DFT results

When PbHfSi3O9 in P-6c2, no. 188 is calculated with DFT (PBEsol), the hole mass (harmonic mean over directions) is 1.117 m_e.
We ran PBE+D3(BJ) on a nanosheet of W2S3Se in Cm, no. 8 (3 layers) and found that its hole mass (harmonic mean over directions) is 0.899 m_e.
We ran DFT (PBEsol) on Mg2Cd2Te3Se in C2, no. 5 and found that its hole mass (harmonic mean over directions) is 0.289 m_e and its energy of mixing from MgCdTe2 and MgCdSe2 in the I-42d structure is 6.470 meV/atom.
We ran DFT (PBEsol) on Na2TeO3 in P321 and found that its hole mass (harmonic mean over directions) is 3.748 m_e.
We ran DFT (PBEsol) on La2LuYO6 in Pm, no. 6 (remark: doubtful) and found that its hole mass (harmonic mean over directions) is 5.187 m_e.
We ran DFT (PBEsol) on HfZrTiNi3Sn3 in Cm, no. 8 and found that its hole mass (harmonic mean over directions) is 0.711 m_e.
We ran r²SCAN+D3(BJ) on 4H-PbI2 and found that its hole mass (harmonic mean over directions) is 1.042 m_e.
When Al2InGa2Sb5 in C2, no. 5 is calculated with DFT (PBEsol), the hole mass (harmonic mean over directions) is 0.080 m_e and the energy of mixing from In3Ga2Sb5 and Al3Ga2Sb5 in the C2 structure is 0.722 meV/atom.